DFT results

Within B2GP-PLYP-D3(BJ)//ωB97X-D3(BJ), the gas-phase dissociation disilazane → SiH3NHSiH2 + H (remark: not checked against measurements) is found to have a bond cleavage energy at 0 K of 3.78 eV.
A substitutional boron impurity at the indium site in rhombohedral GaInZnO₄ in R3m, rhombohedral was studied in DD-RSH-CAM (remark: this charge state isn't settled), where its r_min(B–O), charge state q = +4 equals 1.44 Å, its off-center distance of the B dopant, charge state +4 equals 0.86 Å, its r_min(B–O), charge state q = +3 equals 1.49 Å and its off-center distance of the B dopant, charge state +3 equals 0.74 Å.
Within PBEsol with a finer k-mesh on r2SCAN+rVV10 geometries, an MFM capacitor at V = 0 (film: Pca21 Hf₀.₅Zr₀.₅O₂ (001), both electrodes: Mo (110)) (single-domain ordered-alloy slab with 6 cation planes, bcc molybdenum strained to fit it, atomically abrupt interfaces, polarization measured from the cubic fluorite structure) (remark: the same calculation in r2SCAN+rVV10 missed its lab check; the film is so thin that its interfaces distort its middle; includes any change in the interface's bonding) is found to have a ΔΦ_B for electrons (P away from electrode − P toward electrode) of 0.14 eV.
An oxygen divacancy (V_{O}–V_{O}) in low quartz (SiO₂) (charge 0, atom: O with 2 Si at 1.61 Å, 5.3 Å from the defect) was studied in r2SCAN (remark: the vacancy's electrons may be shared out unevenly), where its QTAIM atomic charge of O in the ground state equals -1.62 e and its defect-induced change in the Bader charge on oxygen equals 0.00 e.
the reaction Ti(HN(CH3)2)N* → TiN* + HN(CH3)2* on N/Ti-terminated TiN(100) was studied in optB88-vdW//rev-vdW-DF2 (remark: the same calculation in rev-vdW-DF2 missed its lab check), where its transition-state energy relative to the adsorbed reactant equals 0.73 eV.
Within optB88-vdW//r2SCAN+rVV10, the reaction Hf(NEtMe)4 → Hf(NEtMe)3* + NEtMe* (Hf(NEtMe)4 = tetrakis(ethylmethylamido)hafnium) at a full inhibitor layer of bis(dimethylamino)dimethylsilane (bound by SiMe2(NMe2)2 → SiC6H17N2* + ½ H2; 1.9 per nm²), less one molecule per cell, on bare Ru(0001) (1.57 nm² cell) (remark: not checked against measurements) is found to have an energy of the adsorbed products relative to the separated reactants of -0.54 eV.
Within ωB97M-V//ωB97X-D3(BJ), gas-phase negative ion formation via e⁻ + SiHFClBr → SiHClBr + F⁻ (remark: not checked against measurements) is found to have a minimum energy thermochemically required for the reaction at 0 K of 3.26 eV.
An O atom (bonded to 3 Ga; 3.87 Å from the defect) at an O vacancy (charge +2; the missing O was bonded to 3 Ga; nearest metals Ga at 2.0 Å, Ga at 2.1 Å, Ga at 2.5 Å, In at 3.0 Å and Ga at 3.3 Å) in amorphous In-Ga mixed oxide with a molar In-to-Ga ratio of 1:5 was studied in HSE06 on r2SCAN geometries (remark: such values missed their lab check; a learned potential made the glass), where its C_Q(¹⁷O) equals 6.81 MHz.